Computed values

Q: What does SG4 give for a neutral N vacancy (next to 3 Hf, 1 Sc and 2 Zr) in ScHf2ZrN4 (space group P2/m) (32-atom cell, from the pure elements) (remark: doubtful: it includes the strain energy of another functional's geometry)?
A: The ΔE_f is 3.57 eV.